{"formula": "Nb2VW", "sg": "P4/mmm", "xc": "MACE-MPA-0 (machine-learned potential)", "formation energy [eV atom⁻¹]": 0.01}
{"formula": "MoRuAl", "sg": "P-6m2", "xc": "DFT (PBEsol)", "formation energy [eV atom⁻¹]": -0.12}
{"formula": "PtGe2SSe2", "sg": "P3m1", "xc": "PET-MAD-S 1.6 (machine-learned potential)", "formation energy [eV atom⁻¹]": -0.09}
{"formula": "Au3Zn", "sg": "Immm", "xc": "optB86b-vdW", "formation energy [eV atom⁻¹]": -0.13}